Ti3RuCN [Amm2]
functional: DFT-r2SCAN
density of states within about 0.2 eV of the Fermi level: 0.728 states/eV per atom

AlZn2CuTe4 [I-42m]
functional: MACE-MPA-0 (machine-learned potential)
shear modulus (Hill average): 20.90 GPa
Young's modulus (Hill average): 54.42 GPa
elastic constant C11: 63.83 GPa
elastic constant C12: 36.91 GPa
elastic constant C13: 37.26 GPa
elastic constant C33: 61.06 GPa

rock-salt SrS [Fm-3m]
functional: DFT (LDA)
bulk modulus: 59 GPa
experiment: bulk modulus 58 GPa

CaCu2SiS3Se [Cm]
functional: PET-MAD-S 1.6+D3(BJ) (machine-learned potential)
bulk modulus: 65 GPa

Pt2NbS2Se4 [P3m1]
functional: GFN1-xTB (tight binding)
remark: without LO-TO splitting
highest zone-center phonon frequency: 271 cm-1

Cr2MoVN4 [P3m1], +0.8% biaxial strain in the (0001) plane
functional: DFT (LDA)
density of states within about 0.2 eV of the Fermi level: 0.566 states/eV per atom

SrBa3C8 [C2], +3.6% shear, axes [100] and [010]
functional: OFR2
calculated smallest direct gap: 2.370 eV

MgMnP [P4/nmm]
functional: DFT-r2SCAN
density of states within about 0.2 eV of the Fermi level: 0.320 states/eV per atom
spin polarisation near the Fermi level: 41.79 %
largest spin moment on one atom: 2.488 μB

CaScAu2Ga2 [P-3m1], at 2 GPa
functional: PET-OMAD-S (machine-learned potential)
volume: 19.2 Å³/atom

GaLaSe2 [P21]
functional: PET-OMAD-S (machine-learned potential)
bulk modulus: 51 GPa

Zn2Pt2Ba [I4/mmm], +2.25% shear, axes [100] and [001]
functional: DFT-PBEsol
lowest optical phonon at the zone centre (negative if imaginary): 60.43 cm⁻¹

GaAgNiSr [R3m]
functional: MACE-MPA-0 (machine-learned potential)
elastic constant C44: 16.17 GPa
Poisson's ratio (Hill average): 0.306
longitudinal speed of sound in a polycrystal: 3.601 km/s
transverse speed of sound in a polycrystal: 1.903 km/s
elastic Debye temperature: 224.3 K

In4BAs2PSb2 [Cm]
functional: HSEsol
volume: 25.9 Å³/atom

PbGaHf4 [I422]
functional: MACE-MPA-0 (machine-learned potential)
elastic constant C44: 57.49 GPa
Poisson's ratio (Hill average): 0.317
longitudinal speed of sound in a polycrystal: 3.664 km/s
transverse speed of sound in a polycrystal: 1.898 km/s
elastic Debye temperature: 228.0 K

Al2CrMn3B4 [Cm]
functional: DFT-r2SCAN
net magnetic moment: 0.10 μB/atom

Al5PtCd [P4/mmm]
functional: HISS
remark: doubtful: the k-mesh, or the interpolation on it, may be too coarse
density of states within about 0.2 eV of the Fermi level: 0.294 states/eV per atom

Pt10RhIr [I4/mmm], P = 4.5 GPa
functional: optB86b-vdW
volume: 14.9 Å³/atom

PdRhTi4 [P4/mmm]
functional: DFT-PBEsol
density of states within about 0.2 eV of the Fermi level: 0.680 states/eV per atom
shear modulus (Hill average): 72.11 GPa
Young's modulus (Hill average): 188.8 GPa
elastic constant C11: 251.5 GPa
elastic constant C12: 122.1 GPa
elastic constant C13: 134.1 GPa

FeCo2Ni5 [P2/m]
functional: DFT (LDA)
net magnetic moment: 1.10 μB/atom

SnCaCl4 [C2/m]
functional: DFT (LDA)
volume: 26.3 Å³/atom

Al2Ag3Ca [Cmmm]
functional: DFT-PBEsol
remark: without LO-TO splitting
highest zone-center phonon frequency: 387 cm-1

Tl2SiSe3 [P-1]
functional: DFT-HSE06
calculated smallest direct gap: 2.594 eV

WTaGe2 [Pm]
functional: DFT (LDA)
formation energy: 0.09 eV/atom

AlMoTi2N2 [Imm2], P = 12 GPa
functional: DFT-r2SCAN
density of states within about 0.2 eV of the Fermi level: 0.607 states/eV per atom

Cr2Mo6Ti3Zr [R3m]
functional: DFT-r2SCAN
density of states within about 0.4 eV of the Fermi level: 0.632 states/eV per atom

potassium calcium bromide (KCaBr3) [Cmcm], -2.25% (001) biaxial strain, out-of-plane dimension fixed
functional: DFT-r2SCAN
lowest optical phonon at the zone centre (negative if imaginary): 42.99 cm⁻¹

Fr2Se2S [Cmc21]
functional: DFT-r2SCAN
mean electron effective mass: 0.62 m_e

SnCdAg2Te4 [I-42m]
functional: DFT-PBEsol
remark: without LO-TO splitting
highest zone-center phonon frequency: 179 cm-1

AcGaF6 [R-3m]
functional: r2SCAN50
calculated smallest direct gap: 12.75 eV

Cd2HgS2Se [R3m], lattice fixed to that of HgMg2S2Se
functional: HISS+SOC
calculated smallest direct gap: 1.378 eV

Al2PdRu [Fm-3m]
functional: DFT-r2SCAN
electron-phonon coupling constant λ: 0.199
electrons' mean free path at 300 K: 29.25 nm

Rh4Fe [I4/m]
functional: DFT-PBEsol
remark: not the ground state
net magnetic moment: 0.61 μB/atom